1. Co₂Mo, (001) slab, about 8 Å thick ({0001} on the underlying hexagonal axes), with Al for the outermost Co: HSE06 calculated band-gap energy 0.00 eV
2. AlB₅V₄ [Amm2, No. 38]: PET-MAD-S 1.6 (machine-learned potential) formation energy from the elements -0.67 eV/atom
3. Hf4SeS [P-6m2], neutral S vacancy, 24-atom cell, from the pure elements: SevenNet-l3i5 (machine-learned potential) formation enthalpy 4.24 eV
4. S₃Sb₂ [P1̄, No. 2]: r2SCAN+D3(BJ) calculated direct band gap 2.380 eV; vs experiment: S3Sb2 (Pnma): smallest direct gap 1.72 eV (single crystal, direct, optical absorption)
5. Al₄CoRu₃ [P4/mmm, No. 123], platinum-on-cobalt substitution, 1 in 4: r2SCAN-L (remark: doubtful: it includes the strain energy of another functional's geometry) energy of substitution -1.10 eV
6. Hf5N4 [I4/m], (101) surface, 11.5 Å film: PBEsol γ_surf 2.49 J m⁻²
7. Cd₂GaLiS₄ [I4̄2m, No. 121], neutral lithium vacancy, 32-atom cell, from the pure elements: LDA (remark: doubtful: it includes the strain energy of another functional's geometry) formation enthalpy 3.87 eV
8. Co₄NbW [P3̄m1, No. 164], palladium-on-cobalt substitution (site 1 of 3), 1 in 24: PBEsol density of states within about 0.4 eV of the Fermi energy 1.464 states/eV per atom
9. Pu2Ir3Rh3B4 [P6/mmm], Sc substituting for Pu (next to 6 B, 2 Pu and 12 Rh), 1 in 4: rVV10 density of states within about 0.4 eV of the Fermi energy 0.939 states/eV per atom, spin polarisation in the vicinity of the Fermi level 60.65 %, total spin moment per cell 15.84 μ_B, maximum local spin moment 4.844 μ_B
10. AlMg₅Sc₆ [Cmmm, No. 65], tin-on-magnesium substitution (next to 6 Mg and 8 Sc), 1 in 15: r2SCAN energy of substitution -1.73 eV
11. MnFe4Al3 [P4/mmm], Zn substituting for Al (8-fold site), 1 in 12: PBEsol (remark: doubtful) density of states within about 0.4 eV of the Fermi energy 1.095 states/eV per atom, spin polarisation in the vicinity of the Fermi level -3.17 %, total spin moment per cell 13.35 μ_B
12. CdI2, Ag substituting for Cd in a sheet, 1 in 16: r2SCAN calculated widest band gap in the vicinity of the Fermi level 2.508 eV, calculated energy of the lowest unoccupied state relative to the highest occupied state 0.000 eV